DFT results

Within the Boltzmann equation for a metal (r²SCAN, scaled by Ziman's formula, with PBEsol's spin-orbit correction), TlSn₄Se₈ (space group R3̄m) is found to have a r2SCAN Ziman electron-phonon resistivity at 77 K, SOC-corrected where applicable of 37.33 μΩ cm.